DFT results

formula  symmetry  functional  result
TlNdMo₂O₈  No. 126  r2SCAN  field gradient Vzz (O) -2.43 ×10²¹ V/m²; field gradient's asymmetry (O) 0.94; quadrupole coupling size (O) 1.51 MHz; highest NQR line (O) 0.402 MHz
LaPt₂In₃  No. 191  r2SCAN  unscreened plasma energy of free electrons 5.76 eV; least unscreened plasma energy over polarisations 5.68 eV; lowest plasmon 11.84 eV; plasmonic quality −ε1/ε2 at 633 nm 0.33; sunlight absorbed by an opaque piece 39 %; daylight through a 10 nm film 38 %
TiPd5  Cmmm  r2SCAN  shear modulus 70.3 GPa; Young's modulus 188 GPa; Poisson ratio 0.33; density 10.8 g/cm³; hydrostatic bulk modulus 188 GPa; universal anisotropy index 0.92
Na₃Tb₂ScTe₆  No. 12  r2SCAN+rVV10  formation energy -1.51 eV/atom